Computed values

Q: What does rVV10 give for C2F3N (P21/c) (at 1.5 GPa)?
A: The calculated smallest direct gap is 6.586 eV.

Q: What does HSE06 give for SrMg4O5 (C2/m) (+4.5% biaxial strain in the (001) plane, other dimensions held)?
A: The calculated smallest direct gap is 4.454 eV.

Q: What does vdW-DF-cx give for In2Al4P5Sb (P3m1, #156) ((10-10)-plane biaxial strain: +1.5%, cell clamped out of plane)?
A: The calculated smallest direct gap is 0.432 eV.

Task: estimate the HSE06 result for KAg3HfTe4 (P-43m, #215).
Answer: calculated smallest direct gap 3.030 eV and hole mass (harmonic mean over directions) 0.571 m_e